Crystal; Space group; Method; Result
C₁₁H₁₆O₂; P2₁, #4; r2SCAN + SOC; "valence-band spin splitting Δv 0.00 meV; conduction band spin-splitting energy 0.00 meV"
LiRbSeF₆; P312, #149; r2SCAN + SOC; "valence-band spin splitting Δv 1 meV; conduction band spin-splitting energy 5 meV; coefficient α of the linear-in-k spin splitting in the conduction band 0.09 eV Å"
C₁₂H₄Cl₈CrN₂; C2/c, #15; r2SCAN + SOC; "valence-band spin splitting Δv 0.00 meV; valence-band spin-splitting coefficient α 0.00 eV Å; conduction band spin-splitting energy 0.00 meV; coefficient α of the linear-in-k spin splitting in the conduction band 0.00 eV Å"
Cs2SrCaCl6; Fm-3m; r2SCAN + SOC; "valence-band spin splitting Δv 0.00 meV; valence-band spin-splitting coefficient α 0.00 eV Å; conduction band spin-splitting energy 0.00 meV; coefficient α of the linear-in-k spin splitting in the conduction band 0.00 eV Å"
silver indium molybdate; P3̄m1, #164; r2SCAN + SOC; "valence-band spin splitting Δv 0.00 meV; valence-band spin-splitting coefficient α 0.00 eV Å; conduction band spin-splitting energy 0.00 meV; coefficient α of the linear-in-k spin splitting in the conduction band 0.00 eV Å"
Ga₉Rb₂Fr; I4̄m2, #119; r2SCAN + SOC; "valence-band spin splitting Δv 24 meV; conduction band spin-splitting energy 1 meV; coefficient α of the linear-in-k spin splitting in the conduction band 0.09 eV Å"
HgGeTeO6; P312; r2SCAN + SOC; "valence-band spin splitting Δv 10 meV; conduction band spin-splitting energy 0.00 meV"
Hg₅At₂; C2/m, #12; r2SCAN + SOC; "valence-band spin splitting Δv 0.00 meV; valence-band spin-splitting coefficient α 0.00 eV Å; conduction band spin-splitting energy 0.00 meV; coefficient α of the linear-in-k spin splitting in the conduction band 0.00 eV Å"
SnGe₃Se₄; Pm, #6; r2SCAN + SOC; "valence-band spin splitting Δv 18 meV; conduction band spin-splitting energy 45 meV"
Ca₂SiSe₄; P2₁/m, #11; r2SCAN + SOC; "valence-band spin splitting Δv 0.00 meV; valence-band spin-splitting coefficient α 0.00 eV Å; conduction band spin-splitting energy 0.00 meV; coefficient α of the linear-in-k spin splitting in the conduction band 0.00 eV Å"
C₇H₇CuINO₂; P2₁/c, #14; r2SCAN + SOC; "valence-band spin splitting Δv 0.00 meV; valence-band spin-splitting coefficient α 0.00 eV Å; conduction band spin-splitting energy 0.00 meV; coefficient α of the linear-in-k spin splitting in the conduction band 0.00 eV Å"
Zr₃PbK₂O₈; R3m, #160; r2SCAN + SOC; "valence-band spin splitting Δv 2 meV; conduction band spin-splitting energy 0.00 meV"